Computed values

We ran hybrid DFT (HSE06) on gamma-TeO2 (P212121) and found that its magnetization M is 0.00 μB per atom.

When Hg₄Se₃S(100) surface (P-4m2, #115) is calculated with DFT (r2SCAN), the γ_surf is 0.21 J/m².